Simulation summary

According to DFT-HSE06, Ca substituting for Al complexed with Ga substituting for Al in wurtzite AlN (charge 0, spin 1/2, about C1 symmetry, nucleus: Al with 4 N at 1.86 to 1.93 Å, 1.93 Å from the atom with the most spin) (remark: the isotropic part lacks core polarization) has a principal ²⁷Al hyperfine value (smallest in size) of -20.3 MHz, a principal ²⁷Al hyperfine value (middle in size) of -22.6 MHz and a principal ²⁷Al hyperfine value (largest in size) of -23.5 MHz. At the PBEsol on r2SCAN geometries level, vacancy-mediated Pt diffusion in C1 Mo1 (P-6m2, no. 187) (occupying the Mo lattice site, associated with a missing Mo atom) (remark: not checked against measurements) shows a solute-vacancy binding energy (positive if they attract) of 0.75 eV.